Simulation summary

Q: What does optB88-vdW//rev-vdW-DF2 give for the elementary step SiH<sub>2</sub>Cl<sub>2</sub>* → SiH<sub>2</sub>Cl* + Cl* on the Cl-precovered (8.7 per nm²) Si-terminated NiSi<sub>2</sub>(111) surface (1.15 nm² cell) (remark: the same calculation in rev-vdW-DF2 missed its lab check on clean surfaces' barriers; the barrier may be too high, as the path starts above the reactants' lowest state; the surface itself rearranges; the layer rearranges into a higher form than its reference, and a lower one may exist; it binds differently on the clean surface)?
A: The ΔE<sub>TS</sub> relative to the clean surface (gas-phase reference for both) is 2.64 eV.

Q: What does r2SCAN-D4/SMD//B3LYP-D4 give for the aqueous cleavage of the Si-O bond of Si(OH)F2-OH by water (3 further explicit waters, in pure water, associative path) (remark: this method missed its lab check; the vibrations don't confirm a saddle)?
A: The G<sub>rel</sub> of the 1st TS (forming Si–O bond, 25 °C, zero at separated reactants) is 24.2 kJ/mol and the fourth transition-state free energy with respect to infinitely separated reactants (silicon–oxygen bond cleavage, 25 °C) is 23.8 kJ/mol.

Task: estimate the PBE0-D3(BJ)/SMD//B3LYP-D4 result for HF<sub>2</sub>⁻ etching of the Si–Sb bond of Si(OH)<sub>3</sub>–SbH<sub>2</sub> in water, a cluster representation of antimony-doped silicon (3 further explicit waters, etchant at 1 mol/L, associative path) (remark: this method missed its lab check; the change with temperature is unreliable).
Answer: log10 k (Eyring, per bond, k in s⁻¹, 80 °C, 1 M etchant) 2.7

Q: What does hybrid DFT (HSE06) give for a Cd dopant on a Si site (CdSi) in zinc-blende Si<sub>0.5</sub>Ge<sub>0.5</sub> (F-43m, No. 216) (an ordered alloy, charge -1, spin 1/2, about Cs symmetry, nucleus: Ge with 3 Si at 2.36 to 2.39 Å and 1 Cd at 2.52 Å, 4.14 Å from the atom with the most spin, mean of 2 alike) (remark: sensitive to the k-mesh)?
A: The atomic spin population (Voronoi partitioning) is 0.036 electrons, the s-projected spin magnetization within the atom's PAW sphere is 0.002 electrons, the spin-up minus spin-down p occupation in the atom's PAW sphere is 0.019 electrons and the d contribution to the site's PAW-sphere spin magnetisation is 0.002 electrons.

Q: What does harmonic transition-state theory on rev-vdW-DF2 give for the reaction Ru(dmpd)2* → Ru(CH3C(CH)CHC(CH2)CH3)(dmpd)* + H* on Ru(10-15) precovered with 1.2 dmpd per nm² (1.69 nm² cell, dmpd: 2,4-dimethylpentadienyl) (remark: this method missed its lab check on clean surfaces' barriers; may be too fast, as any rise to the separated fragments isn't counted)?
A: The log10 γ (reaction probability per gas-phase collision with the surface, no blocking by the layer, 300 °C) is 0.0.

Q: What does r2SCAN+rVV10 give for the reaction La-O-H* + Zr(NMe2)4 → La-O-Zr(NMe2)3* + HNMe2 (next cycle's ligand exchange; following O-H* + LaCp3 → O-La(C5H5)2* + CpH and then O-La(C5H5)2* + H2O → O-La(C5H5)(OH)* + CpH and then O-La(C5H5)(OH)* + H2O → O-La(OH)2* + CpH; the grafted La is bonded to two O and two OH of the surface) on α-cristobalite SiO<sub>2</sub>(101) with a single-silanol surface concentration of 4.9 × 10¹⁴ cm⁻² (1.63 nm² cell) (remark: this method missed its lab check on barriers; a barrierless path may exist; a lower path may exist; the starting surface has a lower form)?
A: The saddle-point energy relative to the reactant asymptote is -1.79 eV, the transition-state energy relative to the adsorbed products is 1.18 eV and the overall energy barrier including desorption (largest rise from any state to a subsequent one) is 1.12 eV.

Task: estimate the G0W0@ωB97X-D3(BJ)//ωB97X-D3(BJ) result for gaseous RuOF3 (name: trifluorooxoruthenium) (remark: not checked against measurements).
Answer: binding energy of occupied level 7, counted from the highest, with levels of like energy grouped 15.8 eV, binding energy of occupied level 8, counted from the highest, with levels of like energy grouped 16.7 eV, binding energy of occupied level 9, counted from the highest, with levels of like energy grouped 17.2 eV, binding energy of occupied level 10, counted from the highest, with levels of like energy grouped 17.5 eV, binding energy of occupied level 11, counted from the highest, with levels of like energy grouped 17.7 eV and binding energy of occupied level 12, counted from the highest, with levels of like energy grouped 18.0 eV

Q: What does B3LYP-D4/C-PCM give for the aqueous-phase oxidation of Ge(OH)F<sub>2</sub>-SiH<sub>3</sub> (a cluster representing SiGe) at the Ge-Si bond by the HO<sub>2</sub>⁻ ion (3 further explicit waters, etchant at 1 mol/L, multistep oxidation) (remark: this method missed its lab check; ωB97M-V's barriers for Ge and SiGe are far above those from measured etch rates)?
A: The Gibbs free energy increase at 25 °C between the two points that define the ωB97M-V barrier is 66.2 kJ/mol.

Task: estimate the rev-vdW-DF2 result for the band of the rock of NH2 bonded to Si (2 modes per cell) at the reacting site after the step N-H* + SiPh(OMe)3 → N-SiPh(OMe)2* + MeOH on β-Si<sub>3</sub>N<sub>4</sub>(0001) with 6.0 NH<sub>2</sub>/nm² and 6.0 NH/nm² (1.5 nm² cell) (remark: such values missed their lab check in r2SCAN+rVV10; the product may have lower forms).
Answer: intensity-weighted average harmonic wavenumber 900 cm^-1

Task: estimate the r2SCAN+rVV10 result for the ligand transfer F* + SiCl4 → Cl* + SiFCl3, which hands Cl to a top Al atom (originally bonded to 5 F) on α-AlF3(11-20) (1.39 nm² cell) (remark: not checked against measurements).
Answer: energy of the lowest-energy bound state located relative to the separated reactants -1.24 eV and reaction energy from the most stable bound state found to the separated products 0.97 eV

Task: estimate the LAK on r2SCAN geometries result for an O atom (bonded to 4 In and 1 Zn at 2.05 to 2.37 Å) in a-In-Zn-O (cation ratio In:Zn = 5:1) (defect-free, quenched sample 4) (remark: such values missed their lab check; a learned potential made the glass; the sign means little, as η is near 1).
Answer: ¹⁷O quadrupolar coupling constant C_Q -1.71 MHz

Q: What does HSE06 (relaxed in HSE06) + transition-state theory with r2SCAN prefactors give for one H atom captured in an O vacancy in a-InGaSnO_x (In:Ga:Sn = 1:1:1) (mean over sites) (remark: a learned potential made the glass; not checked against measurements; in r2SCAN it would probably ionise first at some sites)?
A: The log10 of the hop rate (s⁻¹) for the lowest-barrier jump of metal-bound H to form a hydroxyl, charge state +1, 100 °C is -2.4, the log10 of the hop rate (s⁻¹) for the lowest-barrier jump of metal-bound H to form a hydroxyl, charge state +1, 250 °C is 1.9 and the log10 of the hop rate (s⁻¹) for the lowest-barrier jump of metal-bound H to form a hydroxyl, charge state +1, 400 °C is 4.4.